DFT results

compound, functional, remark, Allen-Feldman thermal conductivity at 300 K [W/(m K)], thermal diffusivity at 300 K [mm²/s]
Ge₀.₂₉As₀.₂₁Te₀.₄₂Se₀.₀₈ glass, r2SCAN+rVV10, a learned potential made the glass; this method failed its lab check; its conductivities tend to be low, 0.136, 0.107
amorphous Sn44Si29Zn15In12 oxide, r2SCAN+rVV10, a learned potential made the glass; this method failed its lab check; its conductivities tend to be low, 0.698, 0.300
Al₀.₇Mg₀.₂₄Y₀.₀₆O₁.₃₈ glass, r2SCAN+rVV10, a learned potential made the glass; this method failed its lab check; its conductivities tend to be low, 1.37, 0.555
Si₀.₉₂Al₀.₀₈O₁.₉₆ glass, r2SCAN+rVV10, a learned potential made the glass; the cells have voids; this method failed its lab check; its conductivities tend to be low, 0.951, 0.583
Ga₀.₃In₀.₂₉Sn₀.₂₉Zn₀.₁₂O₁.₅₈₅ glass, r2SCAN+rVV10, a learned potential made the glass; this method failed its lab check; its conductivities tend to be low, 0.826, 0.321
Al₀.₅₁Si₀.₂₅Zr₀.₂₄O₁.₇₄₅ glass, r2SCAN+rVV10, a learned potential made the glass; this method failed its lab check; its conductivities tend to be low, 1.02, 0.452
amorphous Ge27Ag20Ga19Se34, r2SCAN+rVV10, a learned potential made the glass; this method failed its lab check; its conductivities tend to be low, 0.253, 0.146
Ge₀.₀₆Sb₀.₀₆Te₀.₈₈ glass, r2SCAN+rVV10, a learned potential made the glass; this method failed its lab check; its conductivities tend to be low, 0.141, 0.125
amorphous Ge34Se66, r2SCAN+rVV10, a learned potential made the glass; this method failed its lab check; its conductivities tend to be low, 0.161, 0.125
Si₀.₇₆Sr₀.₂₄O₁.₇₆ glass, r2SCAN+rVV10, a learned potential made the glass; this method failed its lab check; its conductivities tend to be low, 0.730, 0.404
amorphous Ge9Se83S8, r2SCAN+rVV10, a learned potential made the glass; this method failed its lab check; its conductivities tend to be low, 0.124, 0.0981
In₀.₁₅Ge₀.₂₃Te₀.₆₂ glass, r2SCAN+rVV10, a learned potential made the glass; this method failed its lab check; its conductivities tend to be low, 0.140, 0.117